Calculated properties

At the GGA-PBE level, the (001) facet of orthorhombic BaSnGe₂ (Cmcm, #63) (slab thickness = 10.4 Å) shows a work function of 3.58 eV. According to WC, the (010) surface of Ti3NbCN3 (Cm) (7.5 Å film) has a work function of 3.12 eV. At the GGA-PBE level, the (110) facet of Heusler VMn₂Al (Fm3̄m, #225) (slab thickness = 8.1 Å) (remark: doubtful) shows a work function of 4.76 eV. According to GGA-PBE, the (0001) facet of rhombohedral LiFe₆Ge₄ (R3̄m, #166) (slab thickness = 6.4 Å) has a work function of 4.90 eV. According to WC, a (110) slab of AuInSn₂ (about 7 Å thick, orientation given in the ordered crystal's axes, with palladium in place of the outermost indium) has a work function of 4.29 eV. At the GGA-PBEsol level, the (10-10) surface of NbMo2 (P-3m1) (7.9 Å film) (remark: doubtful: the cells may differ in a second way, such as a distortion that only some of them made, so their differences needn't come from the stated change) shows a work function of 4.28 eV. According to GGA-PBE, the (101̄0) facet of hexagonal dihafnium sulfide (P6₃/mmc, #194) (slab thickness = 5.8 Å) has a work function of 3.48 eV. At the GGA-PBEsol level, the (100) facet of monoclinic Fe₃Ni₂ (C2/m, #12) (slab thickness = 5.8 Å) shows a work function of 4.43 eV. In the lab, Sb (rhombohedral, R-3m) shows a work function of 4.55 eV. At the PBE+D3(BJ) level, the (101̄1) facet of rhombohedral antimony (slab thickness = 7.2 Å) (remark: doubtful) shows a work function of 4.49 eV. In the lab, Pt2Si (I4/mmm) shows a work function of 5.6 eV (approximate mid-value of reported values). At the r²SCAN level, the (10-10) surface of Pt2Si (P-62m) (5.6 Å film) shows a work function of 5.21 eV. According to GGA-PBE, the (110) facet of B2 ScRu (slab thickness = 13.6 Å) has a work function of 4.12 eV. At the GGA-PBEsol level, the (001) facet of tetragonal MnGaGe (P4/nmm, #129) (slab thickness = 17.6 Å) shows a work function of 4.81 eV. At the GGA-PBE level, a (100) slab of MgW (~12 Å thick, outermost Mg replaced by Zn) shows a work function of 3.81 eV. Experimentally, NbN (phase not stated) has a work function of 3.92 eV. According to GGA-PBEsol, the (112̄0) facet of WC-type niobium nitride (P6̄m2, #187) (slab thickness = 5.9 Å) has a work function of 4.07 eV. At the WC level, a (0001) slab of tantalum digermanide (around 9 Å in thickness) shows a work function of 4.43 eV. According to GGA-PBE, the (100) surface of GaAl4Sb5 (Imm2) (6.5 Å film) (remark: doubtful) has a work function of 4.67 eV.